| Formula | Symmetry | Method | Neptunium 5f occupation number per atom | Band center ε_5f − E<sub>VBM</sub> of occupied Np states [eV] | Nitrogen 2p occupation number per atom | Band center ε_2p − E<sub>VBM</sub> of occupied N states [eV] |
|---|---|---|---|---|---|---|
| Na<sub>3</sub>Pa<sub>2</sub>NpN<sub>6</sub> | C2/m | r2SCAN | 3.7 | -1.29 | 3.9 | -2.53 |